Simulation summary

WC gives cubic Cd₃In [Pm3̄m] a DOS near EF (about ±0.2 eV) of 0.353 states/eV per atom and an average electron speed at the Fermi level of 14.06 10⁵ m/s. WC gives tetragonal Ge₃SeTe₂ [I4/mmm] a formation energy per atom of -0.13 eV/atom. r²SCAN+D3(BJ) predicts that trigonal Hf₂ZrSeTe₅ [P3m1] has a volume of 29.8 Å3/atom. PBEsol gives rhombohedral CdAl₄P₄S [R3m] a volume of 21.1 Å3/atom. SevenNet-l3i5 (machine-learned potential) predicts that tetragonal WRh₄ [I4/m] has a stiffness matrix element C44 of 132.0 GPa, a ν_VRH of 0.361, a longitudinal sound speed in the polycrystalline material of 5.304 km/s, a vt (polycrystal) of 2.472 km/s and a Debye temperature (elastic) of 339.6 K. PET-OMAD-S (machine-learned potential) predicts that triclinic Cu₂HgSiSeTe₃ [P1] (remark: without LO-TO splitting) has a highest Γ-point phonon frequency of 347 cm⁻¹. MACE-MPA-0 (machine-learned potential) predicts that monoclinic Hf₂Al₂C₃ [C2/m] has a bulk elastic modulus of 179 GPa. PET-OMat-S (machine-learned potential) predicts that orthorhombic Mg₆S₅Se [C222] has a bulk elastic modulus of 53 GPa. PET-OMat-S (machine-learned potential) predicts that cubic BaRhSi [P2₁3] has a modulus of rigidity (Hill average) of 19.85 GPa, a VRH-averaged elastic modulus E of 54.39 GPa, a stiffness matrix element C11 of 94.47 GPa, a stiffness matrix element C12 of 57.53 GPa, a stiffness matrix element C44 of 20.82 GPa and a ν_VRH of 0.370. r2SCAN predicts that inverse Heusler Mn₂CoGe [F4̄3m] (ε_[110] = +1.2%, uniaxial) has a DOS near EF (about ±0.2 eV) of 0.891 states/eV per atom, an average electron speed at the Fermi level of 2.848 10⁵ m/s, a spin polarisation in the vicinity of the Fermi level of -42.83 % and a maximum local spin moment of 3.042 Bohr magnetons. r2SCAN gives CaAuBi [P4/nmm] a DOS near EF (about ±0.2 eV) of 0.211 states/eV per atom. PBEsol predicts that NbPtS4 [P2/m] has a DOS near EF (about ±0.2 eV) of 0.583 states/eV per atom.